Simulation summary

Within rigid-ion Morse (force field), CaMgSn2O6 [Imm2] is found to have a volume of 12.0 Å³/atom.
Within DFT (PBEsol), Pt2Pd2Cd [Immm] (remark: doubtful: it relaxed to a cell whose proportions differ from the given one's by over 8%) is found to have a density of states within about 0.4 eV of the Fermi level of 1.061 states/eV per atom and a highest zone-centre vibration of the computed cell of 211.5 cm⁻¹.
CuSiO3 [R-3] was studied in PET-OMat-S (machine-learned potential), where its volume equals 9.2 Å³/atom.
Within AM05, YRuIrSi2 [I-4m2] is found to have a density of states within about 0.2 eV of the Fermi level of 0.318 states/eV per atom.
Ca2PdCuP2 [P-6m2] was studied in MACE-MPA-0 (machine-learned potential), where its lowest optical phonon at the zone centre (negative if imaginary) equals 76.63 cm⁻¹.
CdSc2ZrO [P4/mmm] (same cell size and shape as MgSc2ZrO) was studied in r2SCAN meta-GGA, where its density of states within about 0.2 eV of the Fermi level equals 0.577 states/eV per atom, its Drude plasma energy (mean over directions) equals 3.451 eV, its Drude plasma energy (in the basal plane) equals 3.148 eV, its Drude plasma energy (along c) equals 3.988 eV, its resistivity times mean free path, ρλ (mean over directions) equals 16.19 10⁻¹⁶ Ω m² and its resistivity times mean free path, ρλ (in the basal plane) equals 18.57 10⁻¹⁶ Ω m².
CsKRb2Na4Te4 [I4mm] was studied in DFT (PBEsol), where its lowest optical phonon at the zone centre (negative if imaginary) equals 44.75 cm⁻¹, its mean electronic relative permittivity equals 4.387, its long-wavelength refractive index (mean over directions) equals 2.094 and its birefringence (extraordinary less ordinary index) equals -0.024.
V6Zn2C [Immm] (on the lattice of V6Al2C) was studied in r2SCAN meta-GGA, where its density of states within about 0.2 eV of the Fermi level equals 0.599 states/eV per atom.
ordered Mg0.5Hg0.5Te [P-4m2] was studied in HSE06 hybrid DFT, where its calculated band gap equals 1.36 eV.
LaLiAuAg [R3m] (same cell size and shape as LaPdAuAg) was studied in r2SCAN meta-GGA, where its density of states within about 0.2 eV of the Fermi level equals 0.877 states/eV per atom, its mean Fermi velocity equals 2.670 10⁵ m/s, its Drude plasma energy (mean over directions) equals 2.999 eV, its Drude plasma energy (in the basal plane) equals 3.249 eV, its Drude plasma energy (along c) equals 2.425 eV and its resistivity times mean free path, ρλ (mean over directions) equals 18.08 10⁻¹⁶ Ω m².
CsPbGaCl6 [P312] (on the lattice of CsPbInCl6) was studied in DD-r2SCANH, where its calculated smallest direct gap equals 6.805 eV.
Within r2SCANh, Ga3PAsSb [Cm] is found to have a calculated smallest direct gap of 0.569 eV.
In2GaP2Sb [I-4m2] (P = 2 GPa) was studied in GW (G0W0@HSE06), where its calculated band gap equals 1.11 eV.
Mg5SSe4 [I4/mmm] (-0.75% biaxial strain in the (001) plane) was studied in r2SCAN meta-GGA, where its strain normal to the (001) plane equals 0.452 %.
Within vdW-DF-cx, Sr2RhGa [R3m] is found to have a formation energy of -0.48 eV/atom.
TaRuAs [F-43m] was studied in PBEsol+DMFT, where its largest lasting moment of a d shell in the paramagnet equals 0.000 μB and its largest instantaneous moment of a d shell equals 1.451 μB.